First-principles data

compound & system & functional & remark & initial-state O 1s binding-energy shift (relative to its element's mean in the defect-free film) [eV] & initial-state O 1s binding-energy shift (relative to the same atom without the defect) [eV] \\
\hline
amorphous InGaZnO4 quenched at 3 K/ps & O atom (bonded to 2 Ga and 1 Zn; 3.75 Å from the defect) at interstitial H (charge -1; as a hydroxyl; nearest metals Ga at 2.3 Å, Ga at 2.5 Å, In at 2.7 Å, In at 2.9 Å and Ga at 2.9 Å) & DFT (r2SCAN) & not checked against measurements; a learned potential made the glass; it may ionize in a larger cell; metals trap two of the electrons, and in HSE06 such forms are almost never as stable as charge +1; includes a lasting rearrangement of the glass; without the cell's charged background, about 0.2 eV higher per unit of positive charge; with the core hole its sign may differ & 0.35 & 0.04 \\